Calculated properties

| Crystal | Symmetry | Method | Computed band gap [eV] |
|---|---|---|---|
| Cs2SiBrI5 | I4mm | vdW-DF | 0.35 |